Calculated properties

Task: estimate the hybrid DFT (HSE06) result for Zn_Al point defect close to the interface of amorphous Al2O3 on amorphous InGa3Zn2O8 (0.7 Å from interface 1 in a-Al2O3, coordinated by 6 O) (remark: one site in one model; the glass itself may hold the carrier; this method missed its lab check).
Answer: vertical charge transition level above the VBM of amorphous InGa3Zn2O8 (charge 0 → -1) 2.34 eV, Franck-Condon shift in the final state of the 0 → -1 charge transition 1.73 eV and configuration coordinate displacement ΔQ for the 0/-1 transition 3.6 amu^½ Å